Computed values

Calculations on MoCl5 adsorbed on a full inhibitor layer of imidazole (bound by imidazole → C3H3N2* + ½ H2; 3.9 per nm²), less one molecule per cell, on clean (100)-oriented TiN surface (1.78 nm² supercell, gas pressure 10 Pa) with transition-state theory on r2SCAN+rVV10 (remark: not checked against measurements; the inhibitors move aside, over an unknown barrier; with estimated vibrations) yield a log10 of the equilibrium fractional coverage by the intact molecule, ignoring reactions (400 °C) of 0.0. With transition-state theory on r2SCAN+rVV10, we obtain for bis(ethylcyclopentadienyl)ruthenium adsorbed on a full inhibitor layer of (diethylamino)trimethylsilane (bound by SiMe3(NEt2) → SiC7H18N* + ½ H2; 1.9 per nm²), less one molecule per cell, on pristine Ru(0001) (1.57 nm² supercell, gas pressure 10 Pa) (remark: not checked against measurements; the inhibitors move aside, over an unknown barrier; with estimated vibrations) a log10 of the equilibrium fractional coverage by the intact molecule, ignoring reactions (250 °C) of 0.0. With transition-state theory on r2SCAN+rVV10, we obtain for bis(N,N'-diisopropylacetamidinato)manganese adsorbed on a full inhibitor layer of (dimethylamino)trimethylsilane (bound by SiMe3(NMe2) + H* → SiC3H9* + C2H7N; 2.8 per nm²) on amorphous SiO2 with 4.1 OH per nm² (1.45 nm² cell, gas at 10 Pa) (remark: not checked against measurements; one patch of a glass that a learned potential made; the slab has a lower form; with estimated vibrations) a log10 of the equilibrium fractional coverage by the intact molecule, ignoring reactions (250 °C) of -8.7. With transition-state theory on optB88-vdW//r2SCAN+rVV10, we obtain for HfCl4 adsorbed on a full inhibitor layer of benzoic acid (bound by PhCOOH → C7H5O2* + ½ H2; 2.0 per nm²) on pristine W(110) (1.48 nm² supercell, gas pressure 10 Pa) (remark: not checked against measurements; the inhibitors move aside, over an unknown barrier; with estimated vibrations) a log10 of the equilibrium fractional coverage by the intact molecule, ignoring reactions (250 °C) of -5.9. With transition-state theory on rev-vdW-DF2//r2SCAN+rVV10, we obtain for MoO2Cl2 adsorbed on a full inhibitor layer of aniline (bound by aniline + NH2* → C6H6N* + NH3; 3.8 per nm²), less one molecule per cell, on aminated monoclinic HfO2(001) with 3.8 × 10¹⁴ cm⁻² bridging NH2 and 3.8 × 10¹⁴ cm⁻² bridging OH (1.06 nm² supercell, gas pressure 10 Pa) (remark: not checked against measurements; the slab has a lower form; with estimated vibrations) a log10 of the equilibrium fractional coverage by the intact molecule, ignoring reactions (400 °C) of -6.1.